[GGA-PBEsol] triiron nitride (P6322) (remark: without LO-TO splitting): highest zone-center phonon = 603 cm⁻¹
[GGA-PBEsol] WTiAl10 (P312) (remark: without LO-TO splitting): highest zone-center phonon = 387 cm⁻¹
[PET-MAD-S 1.6 (machine-learned potential)] AuBiOTe (Cmme) (remark: without LO-TO splitting): highest zone-center phonon = 375 cm⁻¹
[r2SCAN+D3(BJ)] SrCa3S4 (P4/mmm), +1.5% strain applied along the [110] axis (remark: without LO-TO splitting): highest zone-center phonon = 298 cm⁻¹
[r²SCAN] InAlB2P4 (Pmm2) (remark: without LO-TO splitting): highest zone-center phonon = 657 cm⁻¹
[HSE06+D3(BJ)] Nb2Se (P4/nmm) (remark: without LO-TO splitting): highest zone-center phonon = 285 cm⁻¹
[CHGNet 0.3.0 (machine-learned potential)] Co3Al2Ge2 (Immm), -0.5% biaxial strain in the (100) plane (remark: without LO-TO splitting): highest zone-center phonon = 281 cm⁻¹
[GGA-PBEsol] BeCa2O3 (Imm2) (remark: without LO-TO splitting): highest zone-center phonon = 606 cm⁻¹